Calculated properties

Mg5Ru (C2/m) | r²SCAN | mean Bader charge (Mg): 1.11 e | mean Bader charge (Ru): -5.56 e
Y2CoRh (P4/mmm) | r²SCAN | mean Bader charge (Y): 1.52 e | mean Bader charge (Co): -1.37 e | mean Bader charge (Rh): -1.68 e
Ba8RhP3Cl4 (#166) | r2SCAN+rVV10 | mean Bader charge (Ba): 1.34 e | mean Bader charge (Rh): -1.59 e | mean Bader charge (P): -1.86 e | mean Bader charge (Cl): -0.88 e
Ti8WSn2 (#71) | r²SCAN | mean Bader charge (Ti): 0.79 e | mean Bader charge (W): -2.60 e | mean Bader charge (Sn): -1.87 e
Sr2NiCu6Zn (#12) | r²SCAN | mean Bader charge (Sr): 1.38 e | mean Bader charge (Ni): -0.45 e | mean Bader charge (Cu): -0.36 e | mean Bader charge (Zn): -0.14 e
Sr11Mg2Si10 (#12) | r²SCAN | mean Bader charge (Sr): 1.28 e | mean Bader charge (Mg): 1.44 e | mean Bader charge (Si): -1.66 e
Sc2Hf4In3N3 (#15) | r²SCAN | mean Bader charge (Sc): 1.54 e | mean Bader charge (Hf): 1.51 e | mean Bader charge (In): -1.01 e | mean Bader charge (N): -2.03 e
Mn2Pd8Te (#12) | r²SCAN | mean Bader charge (Mn): 0.92 e | mean Bader charge (Pd): -0.27 e | mean Bader charge (Te): 0.34 e
MgCu4Sn (F-43m) | r²SCAN | mean Bader charge (Mg): 1.62 e | mean Bader charge (Cu): -0.36 e | mean Bader charge (Sn): -0.19 e
La3Pt2Cu4 (#12) | r²SCAN | mean Bader charge (La): 1.55 e | mean Bader charge (Pt): -1.42 e | mean Bader charge (Cu): -0.46 e
NaCdInBr4 (#11) | r2SCAN+rVV10 | mean Bader charge (Na): 0.89 e | mean Bader charge (Cd): 0.98 e | mean Bader charge (In): 0.77 e | mean Bader charge (Br): -0.66 e
TiRhZn2 (#216) | r²SCAN | mean Bader charge (Ti): 1.39 e | mean Bader charge (Rh): -1.31 e | mean Bader charge (Zn): -0.04 e
C17H14AuClN2 (P-1) | r2SCAN+rVV10 | mean Bader charge (N): -1.35 e | mean Bader charge (H): 0.07 e | mean Bader charge (Au): 0.23 e | mean Bader charge (C): 0.12 e | mean Bader charge (Cl): -0.59 e
YMgPt2Ge2 (#164) | r²SCAN | mean Bader charge (Y): 1.83 e | mean Bader charge (Mg): 1.65 e | mean Bader charge (Pt): -1.60 e | mean Bader charge (Ge): -0.14 e
CaPdP (Pmc21) | r²SCAN | mean Bader charge (Ca): 1.44 e | mean Bader charge (Pd): -0.53 e | mean Bader charge (P): -0.91 e
CoZr6N4 (#63) | r²SCAN | mean Bader charge (Co): -2.14 e | mean Bader charge (Zr): 1.66 e | mean Bader charge (N): -1.95 e